First-principles data

amorphous InGaZnO4 of low density (5.53 g/cm³), O atom (of a hydroxyl; neighbours Zn at 2.02 Å (which has 4 O), Zn at 2.06 Å (4 O), Zn at 2.10 Å (4 O); H at 0.972 Å; 0.97 Å from the defect) at interstitial H (charge -1; as a hydroxyl; nearest metals Zn at 2.4 Å, Zn at 2.5 Å, Zn at 2.6 Å, In at 3.3 Å and Ga at 3.4 Å) | HSE06 on r2SCAN geometries (remark: such values missed their lab check; a learned potential made the glass; it may ionize in a larger cell; metals trap two of the electrons, and in HSE06 such forms are almost never as stable as charge +1; includes a lasting rearrangement of the glass) | quadrupole coupling C_Q of ¹⁷O -6.22 MHz | field-gradient asymmetry η 0.41